Hg2Cs2GeBr4 (I4/mmm) / HSE / calculated minimum direct energy gap: 0.61 eV / calculated band gap in the presence of spin-orbit coupling: 0.14 eV / calculated direct band gap with SOC: 0.52 eV
BiLaO2Br2 (P4mm) / HSE / calculated minimum direct energy gap: 3.41 eV / calculated band gap in the presence of spin-orbit coupling: 2.60 eV / calculated direct band gap with SOC: 2.94 eV
SnGeF6 (C2/m) / HSE / calculated minimum direct energy gap: 5.93 eV / calculated band gap in the presence of spin-orbit coupling: 5.55 eV / calculated direct band gap with SOC: 5.88 eV
KTlUBr6 (P-31c) / HSE / calculated minimum direct energy gap: 2.98 eV